First-principles data

Formula; Symmetry; System; Functional; Surface energy [J/m2]
Sm2TlH2; I4/mmm, No. 139; (103)-oriented surface; r²SCAN; 0.98
Hf2NbIn; Cmcm; (001) surface; r²SCAN; 1.85